hydrogen loss from adsorbed CH3CH2I (CH3CH2I* → CH3CHI* + H*) on the Rh(111) slab carrying 1.9 preadsorbed C5H4Me groups per nm², 1.57 nm² surface supercell / optB88-vdW//rev-vdW-DF2 (remark: the same calculation in rev-vdW-DF2 missed its lab check on clean surfaces' barriers; any barrier to entering the layer is left out; only an estimate, as no saddle converged; further bonds break past the saddle; the top lies below the separated reactants or products) / E_TS relative to the gas-phase reactant -0.73 eV
reduced-density amorphous InGaZnO4 (ρ = 4.75 g cm⁻³), O atom (bonded to 1 In and 2 Ga; 2.80 Å from the defect) at two interstitial H from a split H2 (charge 0; as one H on metal and a hydroxyl; the metals nearest to either H are Zn at 1.9 Å, In at 1.9 Å, Ga at 2.4 Å, In at 2.5 Å and Zn at 3.2 Å) / LAK on r2SCAN geometries (remark: such values missed their lab check; a learned potential made the glass) / C_Q(¹⁷O) 4.49 MHz
the aqueous oxidation of the Si-H bond of SiH2(GeH3)-H (a cluster model of SiGe) by H2SO5, 3 further explicit waters, etchant at 1 mol/L, its parts already together, one-step oxidation / ωB97M-V/C-PCM//B3LYP-D4 (remark: this method missed its lab check; probably too high, as this functional overestimates saddles with a long O-O bond) / free energy barrier from the separated reactants at 25 °C for forming Si–O and H–O bonds and breaking Si–H and O–O bonds with transfer of 2 H 158.2 kJ mol⁻¹
CaF2 in Fm-3m, Ga migration by the vacancy mechanism, path: the lowest for long-range travel, on Ca's site, paired with a vacancy of Ca, charge -1 / HSE06 (remark: not checked against measurements) / barrier height for migration 1.64 eV
interstitial O near the interface of monoclinic HfO2(001) on amorphous SiO2, 5.5 Å into the amorphous SiO2 from interface 1, bonded to 1 O at charge +2, bonded to 2 Si at charge -2 / HSE06 (remark: one site in one model; the defect moves or rebonds away from this site; its depth differs with its charge; this method missed its lab check) / 17O isotropic hyperfine interaction at the main spin-bearing atom, charge state +2 -41.2 MHz
ZrO2 (polar orthorhombic, No. 29) doped with Sc on 3.12% of cation sites and Cl on 1.56% of anion sites, no applied stress, one quasirandom Zr31ScO63Cl supercell, lowest-energy route found for polarity inversion of 32 f.u., path unconstrained / HSE06 on r2SCAN+rVV10 geometries (remark: not checked against measurements; the saddle is unconfirmed) / ferroelectric switching barrier 38.5 meV per formula unit
a-InZnO (In:Zn = 1:3), Zn atom (bonded to 4 O; 2.38 Å from the defect) at interstitial H (charge +1; as a hydroxyl; nearest metals Zn at 2.4 Å, Zn at 2.5 Å, In at 2.6 Å, In at 2.7 Å and In at 2.7 Å) / HSE06 on r2SCAN geometries (remark: such values missed their lab check; a learned potential made the glass) / C_Q(⁶⁷Zn) 27.4 MHz
substrate-free 1L 2H-MoTe2 with one Mg adatom / r2SCAN+rVV10 (remark: not checked against measurements) / formation enthalpy of the neutral defect relative to hcp Mg 1.47 eV
reaction Mo((CH3)3CN)2(N(CH3)2)2* → Mo((CH3)3CN)(N(CH3)2)2* + (CH3)3CN* on Si-terminated tetragonal MoSi2(112) precovered with 2.4 N(CH3)2 per nm², 1.65 nm² surface supercell / RPBE//rev-vdW-DF2 (remark: the surface itself rearranges; the layer rearranges into a higher form than its reference, and a lower one may exist) / E_TS relative to the gas-phase reactant 4.57 eV
bixbyite yttria, Zn substitutional on Y (ZnY), Y site with O coordination number 6 and average bond distance 2.28 Å, supercell moment 1 μB for charge 0, 0 μB for charge -1 / DD-r2SCAN + one-dimensional multiphonon theory with HSE06 coupling (remark: the same atoms are lower as another defect; the host also self-traps holes; from an extrapolated curve; such values missed their lab check badly, and real capture can be far faster) / hole trapping cross-section at room temperature, direct multiphonon mechanism, trap charge -1 before capture 2.5e-15 cm²
orthorhombic Si2N2O (disilicon dinitride oxide) in Cmc21, H–Al complex (H_{i}–Al_{Si}), charge-state-specific ground-state geometry / DD-r2SCAN (remark: the supercell may bias an open shell's anisotropy; not checked against measurements) / minimum principal component of the elastic dipole tensor, charge state +1, Fermi level at the valence band maximum (positive for expansion) 0.4 eV / intermediate principal double-force moment of the defect (elastic dipole, positive = expansive), charge +1, Fermi level at the top of the valence band 1.4 eV / maximum principal elastic dipole, charge +1, E_F − E_VBM = 0 (positive for expansion) 4.1 eV
GaN (gallium(III) nitride), Fe interstitial defect (Fe_{i}), net magnetization 5 μB (q = +3), 4 μB (q = +2) / HISS + one-dimensional multiphonon theory with HSE06 coupling (remark: other routes probably dominate; the repulsion is overstated; depends on where the coupling is taken; such values missed their lab check badly, and real capture can be far faster) / hole trapping cross-section at room temperature, direct multiphonon mechanism, trap charge +2 before capture 4.2e-23 cm²